DFT results

compound, space group, theory, remark, formation enthalpy [eV/atom]
ordered MnAl0.5Ga0.5, #123, SevenNet-l3i5 (machine-learned potential), -, -0.24
Ta2Mo3C2N3, #156, DFT-LDA, doubtful: it includes the strain energy of another functional's geometry, -0.80
Fe2GaSi, #123, MACE-MPA-0 (machine-learned potential), -, -0.28
TiRuRhTl, #216, PET-OMat-S (machine-learned potential), -, -0.23
Rh3NiAl4, #123, SevenNet-0 (machine-learned potential), -, -0.99
Na4AlGa3O8, P1, r2SCAN+rVV10, doubtful: it includes the strain energy of another functional's geometry, -2.31
ThCu2P2, #164, HSE06 hybrid DFT, doubtful: it includes the strain energy of another functional's geometry, -0.90
Co5Cu2Al7, #65, DFT (PBEsol), -, -0.47